First-principles data

DFT (r2SCAN) gives Ru(112̄0) surface of hcp Ru with one chemisorbed Al atom per cell (80 Å² surface cell) a mean interatomic distance of bonded Ru–Al pairs linking added atoms and substrate of 2.58 Å.